Simulation summary

* bcc V: PBEsol lattice constant a 2.959 Å, density 6.532 g/cm³, mean distance to the nearest neighbour 2.562 Å, shortest distance from V to its first shell of neighbours 2.562 Å, longest distance from V to its first shell of neighbours 2.562 Å; vs experimental value: a = 3.03 Å (bcc), density 6.1 g/cm³ (293 K)
* alpha-Ta: r2SCAN density of states within about 0.2 eV of the Fermi level 1.266 states/eV per atom, mean Fermi velocity 6.124 10⁵ m/s
* HfTiV$_4$H$_8$ [I-4], at 16 GPa: PET-OMAD-S (machine-learned potential) volume 7 Å³ per atom
* GeSiN$_2$O [Cm], -1.5% uniaxial strain along [010]: HSE06@PBE calculated smallest direct gap 5.011 eV
* WMoS$_2$Se$_2$ [P-6m2], -1% uniaxial strain along [1-100]: PET-OMat-S+D3(BJ) (machine-learned potential) volume 19 Å³ per atom
* LiAuTe [Fddd]: PBE density 6.795 g/cm³, mean distance to the nearest neighbour 2.696 Å, lattice constant a 10.15 Å, lattice constant b 10.78 Å, lattice constant c 11.85 Å, mean distance from the Te site to its 6 nearest neighbours 2.814 Å
* Ba2HfZrTe6 [P-3m1]: RPBE density of states within about 0.2 eV of the Fermi level 0.355 states/eV per atom
* pyrite-type HAlO$_2$, +2.4% uniaxial strain along [001], other dimensions held: LDA hole mass (harmonic mean over directions) 1.073 m_e
* NaBiZr2O6 [R3]: r2SCAN calculated band gap 3.7 eV
* B11 TiAg [P4/nmm]: PBE density of states within about 0.2 eV of the Fermi level 0.452 states/eV per atom, mean Fermi velocity 4.027 10⁵ m/s
* PbS [P6$_3$/mmc], started as NiAs type: rev-vdW-DF2 elastic Debye temperature 207.2 K; vs experimental value: PbS (Fm-3m): Debye temperature 229 K (from elastic constants)
* TiTa$_3$Mo$_4$ [Cmm2], +1% biaxial strain in the (010) plane, other dimensions held: r2SCAN mean distance to the nearest neighbour 2.735 Å, shortest distance from Mo to its first shell of neighbours 2.698 Å, longest distance from Mo to its first shell of neighbours 3.252 Å